Computed values

glassy SiO2 of low density, one CH4 molecule, passing through a ring of 9 Si and 9 O at one periodic cell's bottleneck, centred 2.6 Å from the nearest atom of the undisturbed structure, closest contact 2.38 Å between H of the gas and O of the glass / transition-state theory on r²SCAN+rVV10 (remark: not checked against measurements; the glass is a bond-switching model; uncertain by an order of magnitude or more; a real film may be far more permeable) / log10 of the permeability in mol/(m s Pa) (that cell's, dilute gas, 25 °C): -18.7 / log10 of the permeability in mol/(m s Pa) (that cell's, dilute gas, 200 °C): -17.0 / log10 of the permeability in mol/(m s Pa) (that cell's, dilute gas, 400 °C): -16.0 / log10 of the permeability in mol/(m s Pa) (that cell's, dilute gas, 900 °C): -14.9
amorphous SiOCN with 11 at.% H (Si40O40N18C10H14 model), one Cl2 molecule / transition-state theory on r²SCAN on r²SCAN+rVV10 geometries (remark: not checked against measurements; the glass is a bond-switching model; may hold only below about 10^4 Pa; for the intact gas, which may also react with the glass; may be too low, as a cell with no path isn't counted; uncertain by an order of magnitude or more; a real film may be far more permeable) / log10 of the permeability in mol/(m s Pa) (dilute gas, 25 °C, median over 2 cells): -31.5
OSG (SiCOH) with two methyl groups per three Si atoms (modeled as Si27C18O45H54), one He atom / transition-state theory on PBE0-D3(BJ) on r²SCAN+rVV10 geometries (remark: not checked against measurements; the glass is a bond-switching model; uncertain by an order of magnitude or more; a real film may be far more permeable; in some cells the gas only turns or shifts at the saddle, or a lower path may be missing, or what the saddle joins is unconfirmed, or the barrier is only a lower bound for its path) / log10 of the permeability in mol/(m s Pa) (dilute gas, 25 °C, median over 5 cells): -13.9 / log10 of the permeability in mol/(m s Pa) (dilute gas, 200 °C, median over 5 cells): -13.4 / log10 of the permeability in mol/(m s Pa) (dilute gas, 400 °C, median over 5 cells): -13.1